At the mTASK level, MnAl2Te4 [I-42m, tetragonal] shows a magnetization M of 0.00 μB per atom.